DFT results

We ran r²SCAN+D3(BJ)-ATM on alpha-Zn2V2O7 (space group C2/c) and found that its average ε∞ is 4.148 and its n_avg (long-wavelength limit, mean over directions) is 2.037.

We ran PBEsol on Ba2SiS4 (space group P21/m) and found that its average volume per atom is 26.0 A^3/atom.

When trigonal Hg3Se2Te (space group P3m1, #156) is calculated with PET-OMAD-S (machine-learned potential), the elastic stiffness constant C44 is 10.51 GPa, the ν (Hill average) is 0.375, the polycrystalline longitudinal elastic wave velocity vl is 2.795 km s⁻¹, the transverse elastic wave velocity in the polycrystal is 1.250 km s⁻¹ and the θD^el is 134.1 K.

We ran r²SCAN on tetragonal ZrAg2Au (space group I4/mmm, #139) and found that its average volume per atom is 18.2 A^3/atom.

When tetragonal TiTa2Nb3 (space group P4/mmm, #123) (-1.5% [110] uniaxial strain) is calculated with r²SCAN (remark: without LO-TO splitting), the maximum zone-center phonon frequency (no LO-TO splitting) is 211 cm-1.

When tetragonal Sr2Pt2InSi (space group P4mm, #99) is calculated with r²SCAN, the average volume per atom is 25.2 A^3/atom.

When tetragonal Ti3MoWAl (space group I4/mmm, #139) is calculated with r²SCAN, the formation energy is -0.20 eV per atom.

When TaCoGe (space group P4/nmm) (-0.75% uniaxial strain along [001]) is calculated with SevenNet-l3i5 (machine-learned potential), the wavenumber of the lowest-lying optical phonon at the Brillouin zone centre (negative if imaginary) is 75.13 cm-1.

When tetragonal BaGaSiF (space group P4/nmm, #129) is calculated with PBEsol, the formation energy is -1.63 eV per atom.

We ran HSE06+D3 on PCl3 (space group P63) (at 1.5 GPa) and found that its lattice constant a is 6.275 Å, its lattice constant c is 6.329 Å, its density is 2.113 g/cc, its average distance from each atom to its closest neighbor is 2.039 Å, its shortest bond length from Cl to its first coordination sphere is 2.039 Å and its first-shell Cl bond distance (max.) is 2.039 Å.

When tetragonal YSc2Rh3 (space group P4/mmm, #123) is calculated with PBEsol, the wavenumber of the lowest-lying optical phonon at the Brillouin zone centre (negative if imaginary) is 81.71 cm-1, the ρph(300 K) in the ab plane is 5.206 μΩ·cm, the c-axis electron-phonon resistivity at 300 K is 6.388 μΩ·cm, the λe-ph is 0.096 and the average distance an electron travels between collisions at 300 K is 28.72 nm.

When cubic Ba2LaSbO6 (space group Fm-3m, #225) is calculated with r²SCAN, the average volume per atom is 16.3 A^3/atom.

We ran r²SCAN on monoclinic PbFe2I6 (space group C2/m, #12) (remark: doubtful: it includes the strain energy of another functional's geometry) and found that its formation energy is -0.61 eV per atom. When PbFe2I6 (phase not stated) is measured, the formation enthalpy is -425.1 kJ/mol.

We ran MACE-MPA-0 (machine-learned potential) on HgCd2SSe2 (space group P3m1) (remark: without LO-TO splitting) and found that its maximum zone-center phonon frequency (no LO-TO splitting) is 195 cm-1.

We ran r²SCAN on cubic Rh3Ir (space group Pm-3m, #221) (uniaxially strained by +3% along [001], zero transverse strain) and found that its wavenumber of the lowest-lying optical phonon at the Brillouin zone centre (negative if imaginary) is 136.8 cm-1.

We ran r²SCAN on rhombohedral FeHfF6 (space group R-3m, #166) and found that its average volume per atom is 16.6 A^3/atom.

We ran r²SCAN on rhombohedral Sc2S3 (space group R-3, #148) (external pressure of 0.5 GPa) (remark: without LO-TO splitting) and found that its maximum zone-center phonon frequency (no LO-TO splitting) is 356 cm-1.

When tetragonal CoNi2 (space group I4/mmm, #139) is calculated with optB88-vdW, the formation energy is -0.01 eV per atom.

We ran r²SCAN on tetragonal MnNiCu (space group I4mm, #107) and found that its density of states within about 0.2 eV of the Fermi energy is 0.502 states/eV per atom, its average Fermi velocity is 3.919 10⁵ m/s, its DOS spin polarization near EF is -33.91 % and its largest atomic spin magnetic moment is 3.706 μ_B.

When orthorhombic Ta2NbVN4 (space group Pmm2, #25) is calculated with PBEsol, the K0 is 348 GPa.

When monoclinic ordered Cd0.5Zn0.5SiSbP (space group C2, #5) is calculated with SevenNet-l3i5 (machine-learned potential), the polycrystalline shear modulus in the Voigt-Reuss-Hill approximation is 21.81 GPa, the Hill-averaged Young's modulus is 58.13 GPa, the highest Gamma-point phonon wavenumber of the calculated cell is 424.3 cm-1, the E_mix (ref. CdZnSi2P4 and CdZnSi2Sb4, both I-4) is 44.96 meV atom⁻¹, the ν (Hill average) is 0.333 and the polycrystalline longitudinal elastic wave velocity vl is 4.368 km s⁻¹.

When ZrSn2S2Se4 (space group P-3m1) is calculated with r²SCAN+rVV10, the lattice constant a is 3.759 Å, the lattice constant c is 18.33 Å, the density is 5.245 g/cc and the average distance from each atom to its closest neighbor is 2.651 Å.

We ran SCAN+rVV10 on trigonal LaAuZnSb2 (space group P3m1, #156) and found that its formation energy is -0.70 eV per atom.

When tetragonal LiNa2AgI4 (space group I-42m, #121) is calculated with PBEsol, the formation energy is -1.09 eV per atom.